DFT results

We ran DFT-PBEsol on bcc Fe(001) (Im$\bar{3}$m, #229) (d$_{slab}$ = 9.9 Å) and found that its net magnetization is 2.56 μ_B/atom.
When the (010) surface of Sc3AlN4 (C2/m) (6.2 Å film) is calculated with DFT-PBEsol, the average distance from each atom to its closest neighbor is 1.982 Å, the slab thickness between the outermost nuclei is 4.591 Å and the smallest interatomic separation is 1.892 Å.
When WTiV$_2$O$_8$ (Pm, #6) is calculated with DFT-PBE, the net magnetization is 0.26 μ_B/atom.
We ran DFT (LDA) on TaNbSSe$_3$ (P3m1, #156) (remark: doubtful) and found that its density of states within about 0.4 eV of the Fermi energy is 0.670 states/eV per atom.
We ran DFT (LDA) on a two-dimensional (2D) nanosheet of 3R-MoS$_2$ (3-layer slab) (remark: doubtful) and found that its CBM depth below vacuum is 4.30 eV. In experiments on MoS2 (P63/mmc), the electron affinity is 4 eV.
We ran DFT-r2SCAN on Hf$_2$Ti$_2$VN$_5$ (Imm2, #44) (remark: doubtful: it includes the strain energy of another functional's geometry) and found that its formation enthalpy is -1.76 eV atom⁻¹.
When Ga substituting for Si in Ru4Ge3Si (R3) (1 in 4) is calculated with MACE-MPA-0 (machine-learned potential), the substitution energy E$_{sub}$ is 0.54 eV.
We ran DFT-PBE on Ta$_2$AsP(010) (Imm2, #44) (d$_{slab}$ = 6.8 Å) (remark: doubtful: it includes the strain energy of another functional's geometry) and found that its surface energy is 2.42 J m⁻².